Computed values

We ran r2SCAN meta-GGA on Ru at the Σ17 (410)[001] symmetric tilt grain boundary in fcc Cu (substituting for Cu 1.9 Å from the boundary plane, one solute atom per 0.79 nm²) (remark: this method missed its lab check) and found that its solute segregation energy, referenced to a substitutional site in bulk Cu (negative values favour segregation) is 0.01 eV.